Calculated properties

Within r²SCAN ΔSCF, a Se dopant on an As site paired with a Si dopant on an As site in cubic GaAs (charge 0, atom: Ga with 1 Si at 2.37 Å, 2 As at 2.45 Å and 1 Se at 2.60 Å, 2.4 Å from the defect) (remark: such values missed their lab check, which had only other elements; one k-point can split like atoms by about 0.3 eV) is found to have a core-level Ga 2p binding-energy shift (relative to the perfect crystal) of -0.04 eV, an initial-state part of the Ga 2p shift (relative to the perfect crystal) of -0.05 eV and a final-state (screening) part of the Ga 2p shift (relative to the perfect crystal) of 0.01 eV.
O interstitial near the amorphous HfO2/amorphous InGaZnO4 interface (0.0 Å into the amorphous HfO2 from interface 1, bonded to 2 O at charge +2, bonded to 1 Ga + 1 Hf + 1 Zn at charge -2, Fermi level at the VBM of amorphous InGaZnO4, against O2 molecules) was studied in HISS (remark: one site in one model; includes a wider rearrangement of the stack; the defect moves or rebonds away from this site; not checked against measurements), where its formation energy (charge 0) equals 0.32 eV and its formation energy (charge -1) equals 4.15 eV.
Within rev-vdW-DF2, the band of the rock of CH3 bonded to Si (the highest in wavenumber of 3 such; 2 modes per cell) at the reacting site after the step SiMe3(NMe2) → SiMe3* + NMe2* on bare MgO(100) (1.4 nm² cell) (remark: such values missed their lab check in r2SCAN+rVV10; the product may have lower forms) is found to have a harmonic wavenumber (intensity-weighted mean) of 827 cm-1.
An O atom (bonded to 4 In; 3.61 Å from the defect) at an O vacancy holding one H (charge -1; as H on metal; the missing O was bonded to 1 In and 2 Ga; nearest metals In at 1.5 Å, Ga at 2.1 Å, Ga at 2.1 Å, In at 3.2 Å and Ga at 3.4 Å) in amorphous ternary oxide containing indium and gallium in a mole ratio of 2 to 1 was studied in r2SCAN (remark: such values missed their lab check; a learned potential made the glass; the structure isn't a minimum in HSE06; it may ionize in a larger cell; metals trap two of the electrons, and in HSE06 such forms are almost never as stable as charge +1), where its quadrupole coupling C_Q of ¹⁷O equals 1.40 MHz and its field-gradient asymmetry η equals 0.82.
Within rev-vdW-DF2, SiH3CH3* → SiH2CH3* + H* on Br-precovered, Si-terminated tetragonal WSi2(112) (6.4 Br/nm²) (1.24 nm² of surface per periodic cell) (remark: the layer has a lower arrangement that the search missed; the surface itself rearranges) is found to have a Si-H distance in the transition state (breaking bond) of 1.88 Å, a magnitude of the transition state's imaginary frequency (rigid slab) of 67 cm-1, a net Bader charge on the adsorbate in the transition state of -0.13 e and a zero-point correction to the forward barrier of -0.01 eV.
Within r²SCAN-D4//ωB97X-D3(BJ), the gas-phase ion-pair formation e⁻ + PMe2(NiPr2) → PMe2⁻ + NiPr2⁺ (rearranged) + e⁻ (remark: not checked against measurements) is found to have a thermochemical threshold energy at 0 K of 6.85 eV.
Within LAK on r²SCAN geometries, an In atom (bonded to 5 O; 3.28 Å from the defect) at interstitial H (charge +1; as a hydroxyl; nearest metals In at 2.6 Å, Zn at 2.7 Å, In at 2.7 Å, Ga at 2.7 Å and In at 3.0 Å) in amorphous InGaZnO_x (In/Ga/Zn molar ratio 2/1/2) (remark: such values missed their lab check, which had only other elements; a learned potential made the glass) is found to have a quadrupole coupling C_Q of ¹¹⁵In of -160 MHz.
a silicon vacancy (V_Si) in the vicinity of the Si(001)-Si3N4 interface (2.5 Å into Si from interface 1, 4-fold Si-coordinated site) was studied in HISS (remark: one site in one model; includes a wider rearrangement of the stack; the carrier is trapped on other atoms nearby; its rebonding leaves an atom further out short of a bond; not converged with the cell's size; the same calculation in HSE06 missed its lab check), where its effective correlation energy U (charge 0) equals 0.15 eV and its effective correlation energy U (charge -1) equals 0.49 eV.
Within a mean-field microkinetic model on RPBE//rev-vdW-DF2 (worse than guessing on published processes), thermal ALD of Mo3Si on Si-terminated Mo3Si(110) from MoH2Cp2, then SiH4, then H2 (doses: 10 Pa for 2 s then 100 Pa for 10 s then 100 Pa for 10 s, with 5 s purges) (remark: this model missed its lab check; growth from the precursor alone may be false; the model has no sink for the precursor's carbon, so any that stays limits growth; no growth of Mo3Si, with solid SiC favoured; that may be false, as this functional puts deposition too far uphill) is found to have a net Mo growth per cycle (200 °C) of 0.00 atoms/nm², a net Si growth per cycle (200 °C) of 0.00 atoms/nm² and a net Si growth per cycle (400 °C) of 0.0079 atoms/nm².
Within r²SCAN+rVV10, the removal of one surface atom as TaCl5(g) on Cl/Ta(110) with 9.8 Cl atoms nm⁻² adsorbed on the originally clean surface (simulation cell with a 0.92 nm² cross-section parallel to the surface) (remark: not checked against measurements; an upper bound) is found to have a removal energy (at the easiest site found, with any ligands taken from the surface) of 8.70 eV.
Within RPBE//r²SCAN+rVV10, the reaction O-H* + In(NMe2)3 → O-In(NMe2)2* + HNMe2 (first ligand exchange) on hydroxylated β-Ga2O3(010) surface (5.8 terminal OH nm⁻², 5.8 bridging OH nm⁻²) (cell cross-section 1.37 nm² parallel to the surface) (remark: not checked against measurements) is found to have a reaction energy (from the separated reactants to the separated products) of -0.62 eV, a reaction energy (from the separated reactants to the separated products, at the best site found) of -1.09 eV, a reaction energy (from the separated reactants to the adsorbed products, before desorption) of -0.24 eV and a desorption energy of the gaseous product of -0.39 eV.
Within r2SCAN, rhodium at the Σ19 (116)[1-10] symmetric tilt boundary of body-centered cubic Mo (Γ = 1/0.61 atoms/nm²) (remark: only its sign was checked against measurements) is found to have a Rice-Wang change in the work of separation per solute atom (negative if embrittling) (solute left where the cleavage finds it) of 0.06 eV and a change in the work of separation per area (solute left where the cleavage finds it) of 0.02 J/m².
Within r2SCAN, V_O with 2 added H near the m-HfO2(001)/a-SiO2 interface (defect depth 0.2 Å from interface 1, host m-HfO2) (remark: one site in one model; the passivant doesn't stay bonded at the defect; the defect moves or rebonds away from this site; a nearby site is lower; a lower state of another sort isn't counted; includes a wider rearrangement of the stack; the same calculation in HSE06 missed its lab check) is found to have a transition level above valence band of monoclinic HfO2 (+4/+2) of 2.50 eV.
Within optB88-vdW on rev-vdW-DF2 geometries, an ordered monolayer of the thiol C11H22S (R-SH → RS* + H*, R = undec-10-enyl, H* on a surface anion) on wurtzite ZnO, clean (10-10) surface (molecules packed at 4.47 per nm², 3 to a cell) (remark: not checked against measurements) is found to have a reaction energy per molecule (from the uncoated surface and the gas, negative if favourable) of -2.96 eV.
A N dopant on a C site paired with a Si vacancy in 4H-SiC (No. 186) (hk configuration, C(h) and Si(k) sites, total magnetic moment 2 μ_B for q = -1 and 1 μ_B for q = -2) was studied in r2SCAN (remark: such energies were too low in their lab check), where its vertical emission energy if radiative (electron capture at charge -1) equals 0.39 eV, its vertical photoionization energy (electron release from charge -2) equals 0.94 eV, its vertical emission energy if radiative (hole capture at charge -2) equals 1.66 eV and its vertical photoionization energy (hole release from charge -1) equals 2.22 eV.
Within HSE06, Ir on Al's site in wurtzite AlN (P63mc) (charge -2, spin 1, about C3v symmetry, nucleus: Ir with 4 N at 2.03 to 2.25 Å, part of the defect and with the most spin) (remark: transition-metal guests' couplings missed their lab check; much of the isotropic part may be the PAW potential's error; the PAW potential made test molecules' isotropic parts too large; the orbital term is left out, and may be large; the isotropic part lacks core polarization; in a test radical the isotropic part was over 25% off the all-electron value) is found to have an isotropic ¹⁹³Ir hyperfine coupling a of -45.3 MHz.
Within PBEsol ΔSCF on r²SCAN+rVV10 geometries, an In atom (in C2H6In; bonded to 2 C, and to 2 O of the surface) of the adsorbed product of the step O-H* + InMe3 → O-InMe2* + CH4 on hydroxylated (0001) slab of hexagonal La2O3 (OH coverage: 10.0 nm⁻²) (adsorbed at an areal density of 0.83/nm²) (remark: its lab check passed, but had no case like this; one of several forms of this termination; the surface is metastable, as it has a lower form; its calibration, in a metal, may not carry over; the product may have lower forms; a little less sure, as it converged slowly) is found to have a core-level In 3d5/2 binding energy (from the vacuum level of the adsorbate-free surface, calibrated to one measured line) of 448.14 eV.
An O atom (neighbours Ga at 1.84 Å (which has 4 O), Ga at 1.86 Å (4 O), Zn at 2.01 Å (4 O); 2.18 Å from the defect) at an O vacancy (charge +2; the missing O was bonded to 2 Ga and 1 Zn; nearest metals Ga at 2.0 Å, Ga at 2.3 Å, Ga at 2.6 Å, Zn at 2.7 Å and In at 3.4 Å) in amorphous InGaZnO_x (In/Ga/Zn molar ratio 1/4/1) was studied in LAK with a full core hole on r²SCAN geometries (remark: such values missed their lab check; a learned potential made the glass; includes a lasting rearrangement of the glass), where its shift of the onset of the O K-edge absorption (relative to the same atom without the defect) equals -0.48 eV and its shift of the centroid of the O K-edge absorption (relative to the same atom without the defect) equals -0.32 eV.
Within HSE06 on r²SCAN geometries, Mn-doped β-Ga2O3 (C2/m, 4.17% of Ga sites substituted, 1.6×10²¹ cm⁻³) (neutral dopants periodically arranged on C_s sites with 6-fold oxygen coordination, undoped lattice constants from r2SCAN, SOC omitted) (remark: not checked against measurements; another form is close in energy, and other methods may prefer it) is found to have a mean energy of the lowest minority-spin Mn d level in the conduction band (above the valence band edge) of 5.93 eV, a bottom of the lowest minority-spin Mn d level in the conduction band (above the valence band edge) of 5.79 eV, a top of the lowest minority-spin Mn d level in the conduction band (above the valence band edge) of 6.07 eV, a filling of the lowest minority-spin Mn d level in the conduction band of 0.0 % and a share on Mn of the lowest minority-spin Mn d level in the conduction band of 89 %.
a free-standing (110) film of 6 cation layers cut from tetragonal (P42/nmc) HfO2 (indexed on a 3.6 × 3.6 × 5.2 Å cell, with 2 NH3 taken up on each face per 26 Å² cell) was studied in one-shot HSE06 on r²SCAN+rVV10 orbitals and geometries (remark: not checked against measurements; it may have no barrier to the lower form; sensitive to the arrangement of H; only metastable; the k-mesh can miss a band edge), where its electron affinity (from the bulk band edge, mean of both faces) equals -0.10 eV.
Within transition-state theory on r²SCAN+rVV10, the reaction Ge-Se + HCl → Ge-Cl + H-Se of one molecule with one Ge-Se bond in GeSe with an amorphous structure (single 2.55 Å bond picked for low TS energy, attacked Ge 2-fold coordinated by Se, leaving Se 2-fold coordinated by Ge, bond angle at that Se 107°) (remark: not checked against measurements; a learned potential made the glass; may be several orders of magnitude too high; the attacked bond doesn't fully break; no tunnelling or back reaction) is found to have a log10 of the rate constant in s⁻¹ (once the molecule is beside the bond, 25 °C) of 8.9 and a log10 of the rate per bond in s⁻¹ (in equilibrium with the gas at 1 bar, 25 °C) of 0.5.
Within optB88-vdW//rev-vdW-DF2, the reaction AlBr3* → AlBr2* + Br* on Al-terminated D023-ZrAl3(110) (remark: the same calculation in rev-vdW-DF2 missed its lab check) is found to have an activation barrier from the adsorbed reactant of 0.02 eV and an energy of the transition state relative to the gas-phase reactant of -2.31 eV.
solid Cr(tmeda)(BH4)2 (molecular crystal, space group C2/c, Z = 2 in the primitive cell) was studied in r²SCAN+rVV10//rev-vdW-DF2 (remark: the same calculation in rev-vdW-DF2 missed its lab check on differences between like compounds; melting and decomposition are ignored), where its log10 of the vapor pressure in Pa (25 °C) equals -10.9, its log10 of the vapor pressure in Pa (250 °C) equals 0.5, its log10 of the vapor pressure in Pa (300 °C) equals 1.8, its log10 of the vapor pressure in Pa (350 °C) equals 2.9 and its sublimation temperature at a vapor pressure of 1 Torr equals 586 K.
Within r²SCAN on HSE06 geometries, a H interstitial paired with a H interstitial in zircon-type ZrSiO4 (charge +1, spin 1/2, about C1 symmetry, nucleus: O with 1 Si at 1.62 Å and 2 Zr at 2.22 to 2.25 Å, 2.25 Å from the atom with the most spin) (remark: this charge is never the stable one; in a test radical the isotropic part was over 25% off the all-electron value) is found to have an isotropic ¹⁷O hyperfine coupling a of 1.48 MHz and an axial ¹⁷O hyperfine coupling b (A∥ = a + 2b) of -1.26 MHz.